First-principles data

A free-standing 2D crystal of BrCoSe (No. 12) (number of layers: 4) was studied in r²SCAN+rVV10, where its energy of cleavage equals 0.31 J/m2.